DFT results

1. Hf2NiSi2 in C2/m, #12, (010) slab, 7.7 Å thin film: GGA-PBEsol electron work function 4.3 eV
2. NiAs-type SnCu in P63/mmc, Pd substituting for Sn, 25% Pd: GGA-PBEsol density of states N(E) averaged over approximately EF ± 0.4 eV 0.444 states/eV per atom
3. TiSiSb, slab cut parallel to the (100) plane, thickness: approx. 9 Å, indexing: ordered cell, substitution: Hf for outermost Ti: HSE calculated energy band gap 0.0 eV
4. ZnIn2SnAs4 in I-42m, Ge substituting for As, 1 in 16: BEEF-vdW (remark: doubtful: it includes the strain energy of another functional's geometry) substitution energy E_sub 1.0 eV
5. Ru3OsTe4Se4 in C2/m, #12: GGA-PBEsol atomic volume 20 Å^3/atom
6. SrScSb in P4/nmm, #129: WC (remark: doubtful: it includes the strain energy of another functional's geometry) ΔEf -0.9 eV atom⁻¹
7. Mg2MnNi3 in P63/mmc: PET-OMat-S (machine-learned potential) atomic volume 14 Å^3/atom
8. WMoPt2 in Pm, #6, tantalum replacing molybdenum (Ta_Mo) (next to 2 Mo, 8 Pt and 2 W), substituted fraction x = 1/8: HSE density of states N(E) averaged over approximately EF ± 0.4 eV 0.558 states/eV per atom